Calculated properties

| Formula | Symmetry | Case | Functional | Average volume per atom [Å³ per atom] |
|---|---|---|---|---|
| GeSb2Se2Te2 | R3m | - | rev-vdW-DF2 | 28.5 |
| ordered SnHf₀.₅Ti₀.₅O₃ | Amm2, orthorhombic | ε_[001] = +2.4%, uniaxial | PET-MAD-S 1.6 (machine-learned potential) | 13.8 |
| ordered PbS₀.₂Se₀.₈ | R3̄m, rhombohedral | - | PBE | 29.4 |
| Cd3Zn3STe5 | Cm | - | PET-OMAD-S (machine-learned potential) | 29.3 |